DFT results

When the etch step (*Si)2(*SiCl)SnCl + Cl2(g) → (*Si)(*SiCl)SnCl2 + *SiCl (Cl2 breaking the Sn-Si back bond; Sn in place of the reacting Si atom) on Si(100)-(2×1), with one Cl on each dimer atom (1.18 nm² cell) is calculated with transition-state theory on HSE06-D3(BJ)//r2SCAN+rVV10 with a ωB97M-V cluster correction (remark: r2SCAN+rVV10 missed its lab check on barriers; a higher saddle may lie on the way; a lower path may exist), the log₁₀ of the barrier-crossing rate (s⁻¹ per free site) from the gas phase at 25 °C and 1 Torr is -12.8, the log₁₀ of the barrier-crossing rate (s⁻¹ per free site) from the gas phase at 250 °C and 1 Torr is -6.4, the log₁₀ of the barrier-crossing rate (s⁻¹ per free site) from the gas phase at 600 °C and 1 Torr is -2.9, the base-10 logarithm of the first-order rate constant in s⁻¹ for reaction of the adsorbed reactant at 25 °C is -5.6 and the base-10 logarithm of the first-order rate constant in s⁻¹ for reaction of the adsorbed reactant at 250 °C is 1.7.